Computed values

Compound & System & Functional & Remark & Result \\
\hline
α-quartz SiO2 & diffusion of interstitial Cr, path: the lowest for long-range travel along one line, charge +2 & DFT-r2SCAN & not checked against measurements & migration barrier 0.41 eV; migration volume ΔV_m = ∂E_m/∂P 4.0 Å3 \\
otherwise H-covered Si(001)-2×1 & reaction C2H4(g) → C2H4* (addition to dangling bonds; one C atom bonds to each site) at the two atoms of one dimer (bare Ge and bare Ge), 2.36 nm² cell & transition-state theory on ωB97M-V//r2SCAN+rVV10 & r2SCAN+rVV10 missed its lab check on barriers & log10 of the surface reaction rate constant in s⁻¹, starting from the adsorbed state, at 800 °C 9.7; log10 of the surface reaction rate constant in s⁻¹, starting from the adsorbed state, at 1000 °C 10.1 \\
amorphous InGaZnO4 & Zn atom (neighbours O at 1.85, 1.90 and 2.00 Å; nearest metal Zn at 3.00 Å; 2.04 Å from the defect) at an O vacancy (charge +2; the missing O was bonded to 1 Ga and 2 Zn; nearest metals Zn at 2.0 Å, Zn at 2.0 Å, Ga at 2.6 Å, Ga at 2.9 Å and In at 3.7 Å) & LAK ΔSCF on r2SCAN geometries & not checked against measurements; a learned potential made the glass; includes a lasting rearrangement of the glass; without the cell's charged background, about 0.2 eV higher per unit of positive charge & core-electron binding energy shift ΔCEBE of Zn 2p from the Zn mean in the defect-free film 0.93 eV \\
gas-phase dissociative ionization e⁻ + BMeI2 → BI2 + CH3⁺ + 2 e⁻ & - & ωB97M-V//ωB97X-D3(BJ) & not checked against measurements & thermochemical reaction threshold ΔE(0 K) 14.22 eV \\
bare molybdenum (110) substrate & band of the antisymmetric C-H stretch of CH3 bonded to C (2 modes per cell) at the reacting site after the step EtSH → SEt* + H* (EtSH dissociates at a bond to H), 1.1 nm² cell & DFT-PBEsol & the product may have lower forms & mean internuclear distance r of the bonds taking part in the stretch 1.103 Å \\
a-Si3N4 with 4.3 NH2/nm² and 4.3 NH/nm² & reaction N-H* + Hf(NMe2)4 → N-Hf(NMe2)3* + HNMe2 (Hf(NMe2)4 = tetrakis(dimethylamido)hafnium) at a full inhibitor layer of HCOOH (bound by HCOOH + NH2* → CHO2* + NH3; 4.3 per nm²), less one molecule per cell,, 1.16 nm² cell & optB88-vdW//r2SCAN+rVV10 & not checked against measurements; its edge-sharing tetrahedra may be unusually reactive; one patch of a glass that a learned potential made; other bonds change too; the separated products may be too high; the slab has a lower form & reaction energy from the separated reactants to the separated products -1.86 eV \\
amorphous In-Ga-Zn-O (In:Ga:Zn = 3:1:1) & In atom (bonded to 5 O; to 6 O without the defect; 2.76 Å from the defect) at interstitial H (charge +1; as a hydroxyl; nearest metals Zn at 2.5 Å, In at 2.7 Å, Zn at 2.7 Å, In at 2.8 Å and Zn at 2.8 Å) & HSE06 on r2SCAN geometries & such values missed their lab check, which had only other elements; a learned potential made the glass & ¹¹⁵In quadrupole coupling C_Q (eQV_zz/h) -165 MHz \\
reaction Ru(C2H5)Cp(CO)* → RuCp(CO)* + C2H5* on Ru(10-11) & - & harmonic transition-state theory on optB88-vdW//rev-vdW-DF2 & the same calculation in rev-vdW-DF2 missed its lab check on barriers; the barrier may be far too high, as the path may not begin at the reactant's lowest pose; the path may not begin at the reactant's pose & common logarithm of the rate constant of the back reaction in s⁻¹ per site, at 300 °C and unit coverages 0.3 \\